Calculated properties

r2SCAN+rVV10 gives a gain peak (mostly the bend of OH bonded to Hf and O) in the infrared difference spectrum (after less before, reacting groups only, field normal to the surface, 20 cm-1 line width) of the step O-HfCl3* + H2O2 → O-HfCl2(OOH)* + HCl (earlier: HfCl4 binds at O-H and loses Cl as HCl) on (101) surface of α-cristobalite SiO2 with 4.9 Q³ silanols/nm² (cell area 1.6 nm²) (remark: not checked against measurements; the product may have lower forms) a height-matched single-line IR intensity gained per simulation cell of 14 km/mol.